* TiN (#225), (7 11 9) facet, stepped N-terminated (111), no reconstruction, most stable PBEsol step termination at mid-range μ, minimum coordination 3 on N, ΔN_N = −1 per period vs. bulk and terraces: LDA on rescaled PBEsol geometries (remark: not checked against measurements) work function 5.96 eV